CsHgScSe3 in Pnma, No. 62 was studied in HSE06, where its computed least direct gap equals 2.04 eV.